Formula; Case; Method; Remark; Result
N on O's site near the interface of amorphous SiO2 on amorphous InGaZnO4; 1.3 Å into the amorphous SiO2 from interface 1, at a site bonded to 2 Si + 1 Zn; HSE06; "one site in one model; this method missed its lab check"; "(0/-1) charge transition level above the a-SiO2 VBM 2.38 eV; trap level (0/-1) below E_C of a-SiO2 5.09 eV"
amorphous InGaZnO_x (In/Ga/Zn molar ratio 2/1/2); O atom (of those within 4 Å) whose 1s level changes most at an O vacancy (charge +2); LAK on r2SCAN geometries; "such values missed their lab check; a learned potential made the glass; some sites include a lasting rearrangement of the glass"; "site-averaged magnitude of C_Q for ¹⁷O (31 sites) 3.40 MHz; minimum absolute nuclear quadrupole coupling constant C_Q of oxygen-17 among 31 sites 1.27 MHz; greatest magnitude of C_Q = e²qQ/h for ¹⁷O among 31 sites 5.72 MHz; site-to-site variation in the absolute ¹⁷O quadrupole coupling constant C_Q (1σ, 31 sites) 1.33 MHz; mean abs(C_Q) of ¹⁷O bonded to 2 In and 1 Ga (3 sites) 3.51 MHz; average of abs(C_Q) for oxygen-17 over the 5 sites where it is bound to 2 In, 1 Ga and 1 Zn 2.63 MHz"
Si-N bond cleavage in Si(NH2)(OH)2-NH2 (silicon nitride cluster model) by HO2⁻ in water, O-O bond of HO2⁻ retained; microsolvated by 3 extra waters, 1 mol/L etchant, associative route; LC-ωPBE-D3(BJ)/SMD//B3LYP-D4; "this method missed its lab check; ωB97M-V's Si-N barriers are far below those from measured etch rates"; "Gibbs free energy barrier at 25 °C (largest rise from the reactants or any preceding minimum) 36.1 kJ/mol; log10 of the Eyring rate constant per bond (s⁻¹) at 25 °C and 1 M etchant 6.5"
amorphous Ga-Zn oxide (Ga:Zn = 1:2); "Zn atom (bonded to 4 O; 3.28 Å from the defect) at an O vacancy holding one H (charge +1; as H on metal; the missing O was bonded to 1 Ga and 2 Zn; nearest metals Ga at 1.7 Å, Zn at 1.9 Å, Zn at 3.3 Å, Zn at 3.3 Å and Ga at 3.3 Å)"; r2SCAN; "such values missed their lab check; a learned potential made the glass"; "⁶⁷Zn quadrupolar coupling constant C_Q 17.5 MHz; EFG tensor asymmetry 0.75"
the second transition state in the aqueous oxidation of the Si-Si bond of SiH3-SiH3 (a cluster model of silicon) by H2O2 with HCl; "3 further explicit waters, etchant at 1 mol/L, its parts already together, multistep oxidation; at this point: Si-O forms, Si-Si breaks and O-O breaks"; B3LYP-D4/C-PCM; -; "Si–Si distance to the leaving group 2.397 Å; unsigned wavenumber of the imaginary mode 233 cm^-1"
hydroxyl-covered (0001) face of alpha-Al2O3 with 15.3 bridged OH groups/nm²; "band of the O-H stretch of hydrogen-bonded OH bonded to two Al (the higher in wavenumber of 2 such; one mode per cell) at the reacting site before the step O-H* + O-HfCl3* → (O)2HfCl2* + HCl (earlier: HfCl4 binds at O-H and loses Cl as HCl), 1.4 nm² per periodic cell"; rev-vdW-DF2; such values missed their lab check in r2SCAN+rVV10; band position (harmonic approximation) 3559 cm^-1
β-Si3N4(0001) with respective NH2 and NH surface densities of 6.0 and 6.0 nm⁻²; reaction N-H* + Ta(NtBu)(NEt2)3 → N-Ta(NHtBu)(NEt2)3* (addition across a double bond), A_cell = 1.50 nm²; r2SCAN+rVV10; -; "ΔZPE‡ relative to the adsorbed pre-reaction complex -0.10 eV; zero-point energy of the transition state relative to that of the isolated reactants -0.10 eV; change in zero-point energy upon adsorption, before any reaction 0.00 eV; ZPE correction to ΔE_r, separated reactants → product -0.02 eV"
Si; Ga_Si–Cr_i, N↑ − N↓ equivalent to 4 μB at q = +1 and 5 μB at q = 0; HSE06; such values missed their lab check; spectral width of the emission at T = 0 K (e⁻ capture, initial q = +1) 0.09 eV